Computed values

With hybrid DFT (HSE06), we obtain for trigonal VSn3S4Te4 (P3m1) a calculated electronic band gap of 0.0 eV.
With DFT (r2SCAN), we obtain for YScGa2N4 (I-4m2) a formation enthalpy of -1.0 eV per atom.
With PET-OMat-S (machine-learned potential), we obtain for hexagonal ZrCo6Pb4Si2 (P-6m2) (remark: without LO-TO splitting) a highest-frequency Γ mode without LO–TO splitting of 289 1/cm.
Calculations on monoclinic Ga2Al2NP3 (Cm) with hybrid DFT (HSE06) yield a formation enthalpy of -0.6 eV per atom.